MgAl2O4 (magnesium aluminium oxide) (Imma, #74), fluorine dopant on an oxygen site (next to 2 Al and 2 Mg), 12.5% F doping by DFT-PBE → calculated largest gap near E_F 3.521 eV, calculated energy separation between the highest filled and lowest empty states 0.000 eV